Computed values

V4W3Cr [P4/mmm], (110) surface, 6.4 Å film by r²SCAN => mean nearest-neighbor separation 2.563 angstrom, slab thickness between the outermost nuclei 4.308 angstrom, shortest interatomic distance d_min 2.437 angstrom
Y3PdAl5 [P-62m], (10-10) surface, 6.0 Å film by r²SCAN => mean nearest-neighbor separation 2.761 angstrom, slab thickness between the outermost nuclei 4.880 angstrom, shortest interatomic distance d_min 2.706 angstrom